We ran HSE06 on NaPr2RuO6 [P21/c] (remark: 4f levels left out) and found that its calculated least direct gap is 2.86 eV and its calculated band gap with spin-orbit coupling is 2.74 eV.